Simulation summary

compound & system & functional & unit-cell volume per cation site [Å^3] & c-to-a ratio \\
\hline
vacancy-compensated Y-doped Zn₀.₆₇Mg₀.₃₃O in the layered hexagonal phase, kept flat, with 4.17% Y and 2.08% vacancies per cation site & zero external stress, random alloy modelled by one Zn₂₉Mg₁₆Y₂O₄₈ SQS & r2SCAN+rVV10 & 22.63 & 1.258 \\